Crystal; System; Functional; Remark; Result
O-covered Mo(110) (0.50 ML, threefold sites, 2×1); N atom (bonded to H, N and C) of intact adsorbed benzotriazole, coverage 0.89 per nm²; r2SCAN ΔSCF on r2SCAN+rVV10 geometries; its lab check passed, but had no case like this; EB(N 1s) (EF = 0, calibrated to one experimental line) 400.49 eV
hydroxylated m-HfO2(-111) slab with 2.3 singly coordinated and 2.3 bridge-bonded OH groups per nm² of surface; "N atom (in C6H18HfN3O3; bonded to 2 C and Hf, and to Hf of the surface; one of 2 alike) of the adsorbed product of the step O-Hf(NMe2)3* + O3 → O-Hf(NMe2)2(NMeCH2-OOOH)* (earlier: Hf(NMe2)4 binds at O-H and loses NMe2 as HNMe2), coverage 0.76 per nm²"; r2SCAN ΔSCF on r2SCAN+rVV10 geometries; "not checked against measurements; the product may have lower forms"; "N 1s XPS peak shift in binding energy, with N bonded to 2 C and one Hf in vapor-phase Hf(NMe2)4 set to zero 0.11 eV; initial-state term of ΔEB(N 1s), referenced to N coordinated to 2 C and Hf in the free Hf(NMe₂)₄ molecule 1.19 eV; N 1s final-state shift referenced to N bonded to 2 C and Hf in gaseous TDMAHf -1.08 eV"
gaseous tetrakis(tert-butoxo)tin (Sn(OtBu)4); "C atom (bonded to 3 H and C; one of 12 alike), isolated molecule"; r2SCAN+rVV10; -; "bonded C–H distance 1.09 angstrom; bond length d(C-C) 1.52 angstrom"
the reaction CCHN* → CHC* + N* on Al/Ni-terminated NiAl(110); -; harmonic transition-state theory on optB88-vdW//rev-vdW-DF2; the same calculation in rev-vdW-DF2 missed its lab check on barriers; "lg(k_fwd/s⁻¹) at 200 °C 0.4; lg(k_fwd/s⁻¹) at 300 °C 2.7; lg(k_fwd/s⁻¹) at 400 °C 4.4; base-10 logarithm of the per-site reverse rate constant in s⁻¹ at 300 °C and unit coverages 0.8"
gas-phase reaction MoO2I → MoOI + O; -; r2SCAN+rVV10//PBE0-D3(BJ); not checked against measurements; enthalpy of reaction at 298 K 634.8 kJ mol⁻¹
F⁺ fragment ion production via e⁻ + TaOF3 → TaOF2 + F⁺ + 2e⁻ in the gas phase; -; B2GP-PLYP-D3(BJ)//ωB97X-D3(BJ); not checked against measurements; thermochemical reaction threshold ΔE(0 K) 23.91 eV
the second transition state in the aqueous cleavage of the Si-N bond of Si(NH2)(OH)2-NH2 (a cluster model of silicon nitride) by H3PO4; "3 further explicit waters, etchant at 1 mol/L, associative path; at this point: 2 H transfers"; ωB97M-V/SMD//B3LYP-D4; -; "Si-N WBO (bond to leaving group) 0.43; IAO partial charge of the central Si 1.84 e; q_IAO(leaving N) -0.77 e"
hydroxylated m-ZrO2(-111) surface (4.5 bridging OH/nm²); "bis(ethylcyclopentadienyl)ruthenium adsorbed on a full inhibitor layer of ethanol (bound by EtOH + OH* → C2H5O* + H2O; 4.5 per nm²), 1.33 nm² cell, gas at 10 Pa"; transition-state theory on ωB97M-V//r2SCAN+rVV10; "not checked against measurements; with estimated vibrations"; log10(equilibrium coverage) of the molecularly adsorbed species at 250 °C, as a fraction of sites and with reactions neglected -6.8
amorphous In-Ga-Zn oxide (In:Ga:Zn = 3:1:2); In atom (bonded to 6 O at 2.05 to 2.23 Å), defect-free, quenched sample 3; r2SCAN; "such values missed their lab check, which had only other elements; a learned potential made the glass"; "indium-115 quadrupolar coupling C_Q -177 MHz; asymmetry ηQ of the quadrupole coupling tensor 0.71"
3-layer stack of H-MoTe2 in AbA BcB AbA stacking; sites lettered from the bottom, anions in capitals; rev-vdW-DF2 with spin-orbit coupling; not checked against measurements; "layer 2 contribution to the CBM (layers counted from the bottom) 39 %; layer 3 contribution to the CBM (layers counted from the bottom) 30 %"
wurtzite AlN; platinum atom occupying an aluminum lattice site (Pt_Al), charge -3, Pt relaxed off the site, no free-carrier scattering, 1e20 defects/cm³; r2SCAN + T-matrix and Boltzmann transport; "this method missed its lab check on dopants that give free carriers; the defect's scattering is probably a little low"; "average inverse relaxation time for phonon-defect scattering at 2 THz (force-constant change ΔK only) 1.1 ns⁻¹; average inverse relaxation time for phonon-defect scattering at 3 THz (force-constant change ΔK only) 7.3 ns⁻¹; average inverse relaxation time for phonon-defect scattering at 4 THz (force-constant change ΔK only) 58 ns⁻¹; average inverse relaxation time for phonon-defect scattering at 6 THz (force-constant change ΔK only) 170 ns⁻¹; average inverse relaxation time for phonon-defect scattering at 8 THz (force-constant change ΔK only) 210 ns⁻¹; average inverse relaxation time for phonon-defect scattering at 12 THz (force-constant change ΔK only) 190 ns⁻¹"
ZrO2 with the monoclinic P21/c structure, Co acceptors on 3.12% of the cation sublattice, O-site vacancies (1.56%) providing charge compensation; stress-free, one quasi-random Zr31CoO63 cell; r2SCAN; not checked against measurements; "shortest pseudocubic lattice parameter 5.157 angstrom; intermediate pseudocubic lattice constant 5.214 angstrom; largest pseudocubic lattice parameter 5.329 angstrom"
TiO2 (rutile); (001) film clamped to the lattice of IrO2, space group P42/mnm; HSE06 on r2SCAN+rVV10 geometries; not checked against measurements; calculated bandgap 3.47 eV
a-InGaZnO4; "Zn atom (bonded to 4 O; 3.56 Å from the defect) at an O vacancy holding two H (charge 0; as two H on metals; the missing O was bonded to 1 In and 2 Ga; nearest metals Ga at 2.0 Å, Ga at 2.0 Å, In at 2.4 Å, Zn at 2.9 Å and Zn at 3.0 Å)"; r2SCAN; "such values missed their lab check; a learned potential made the glass"; "nuclear quadrupole coupling constant C_Q of ⁶⁷Zn 20.9 MHz; asymmetry ηQ of the quadrupole coupling tensor 0.65"
a-In2O3; O atom (neighbours In at 2.06 Å (which has 5 O), In at 2.15 Å (6 O), In at 2.17 Å (5 O)), defect-free, quenched sample 4, 1 eV broadening, energy scale calibrated to ZnO's measured peak; LAK with a full core hole on r2SCAN geometries; "not checked against measurements; a learned potential made the glass"; "O K-edge XAS peak cross-section (1st of 3 peaks) 0.70 Mb; cross section at the 2nd of 3 maxima in the O K-edge NEXAFS 0.78 Mb; O K-edge XANES intensity at the top of peak 3 of 3 (as a cross section) 0.47 Mb"
lone Mo adatom on two epitaxial Rh monolayers strained to the in-plane lattice of the underlying Ir(111); -; PBEsol; "not checked against measurements; the added element's arrangement is assumed"; ΔE_hop, easy direction 0.520 eV